DFT results

Rb2PdP2 [No. 63], neutral interstitial phosphorus (P_i), 30-atom host supercell by RS-DDH -> calculated widest gap near the Fermi level 1.179 eV, calculated gap between filled and empty levels 1.179 eV, net spin moment of the cell 1 μB, largest spin moment on one atom 0.217 μB
HfVF6 [No. 225], neutral fluorine vacancy (Vac_F), 32-atom host supercell by r²SCAN -> net spin moment of the cell 13 μB, largest spin moment on one atom 2.515 μB